Calculated properties

When WF6 adsorbed on hydroxylated monoclinic HfO2(-111), with 2.3 terminal OH and 2.3 bridging OH per nm² (coverage 0.76 per nm², intact) is calculated with RPA+rSE@PBEsol//r2SCAN+rVV10 (remark: not checked against measurements), the adsorption energy (negative if bound) is -2.44 eV.
When InCl3 adsorbed on α-cristobalite SiO2(101) with 4.9 single silanols per nm² (coverage 0.61 per nm², intact) is calculated with r2SCAN+rVV10 (remark: this method missed its lab check; counts from the monomer, though the vapour can be largely dimers), the adsorption energy (negative if bound) is -1.33 eV.
We ran optB88-vdW//rev-vdW-DF2 on CpH on Mo(110) (remark: the same calculation in rev-vdW-DF2 missed its lab check) and found that its adsorption energy (negative if bound) is -2.36 eV and its formation energy (against CH4(g) and H2(g)) is 3.61 eV.
When CO adsorbed on the N termination of epsilon-TaN(10-11) is calculated with optB88-vdW//rev-vdW-DF2 (remark: the same calculation in rev-vdW-DF2 missed its lab check), the adsorption energy (negative if bound) is -1.94 eV and the formation energy (against CH4(g), H2O(g) and H2(g)) is 0.70 eV.
When BF3/β-Si3N4(0001) with 6.0 OH and 6.0 NH per nm² (undissociated, 0.67 molecules/nm²) is calculated with r2SCAN+rVV10 (remark: not checked against measurements; the surface is metastable, as it has a lower form; a bond of the surface opens), the adsorption energy (negative if bound) is -0.91 eV.
When SiHMe3 adsorbed on Si(100)-(2×1), with one F on each dimer atom (undissociated, 0.85 molecules/nm²) is calculated with rev-vdW-DF2//r2SCAN+rVV10 (remark: not checked against measurements; at best metastable, as a reacted form is lower in r2SCAN+rVV10), the adsorption energy (negative if bound) is -0.38 eV.
We ran HSE06-D3//r2SCAN+rVV10 on (bis(trimethylsilyl)amido)diethylindium adsorbed on hydroxylated α-Al2O3(0001), with 15.3 bridging OH per nm² (undissociated, 0.73 molecules/nm²) (remark: not checked against measurements) and found that its adsorption energy (negative if bound) is -1.80 eV.
We ran optB88-vdW//rev-vdW-DF2 on adsorbed IrF6 on Ir(111) with preadsorbed Zn at 15.5 atoms/nm² (1.03 nm² surface supercell) (remark: the same calculation in rev-vdW-DF2 missed its lab check on clean surfaces) and found that its adsorption energy (negative if bound) is -3.86 eV.
When C2H4 on the bare ruthenium (0001) surface (undissociated, 0.99 molecules/nm²) is calculated with rev-vdW-DF2 (remark: the same calculation in r2SCAN+rVV10 missed its lab check), the adsorption energy (negative if bound) is -1.45 eV.
We ran rev-vdW-DF2 on atomic Cl adsorbed on Si-terminated C54-TiSi2(111) (remark: this method missed its lab check) and found that its adsorption energy (negative if bound) is -3.30 eV and its formation energy (against HCl(g) and H2(g)) is -1.02 eV.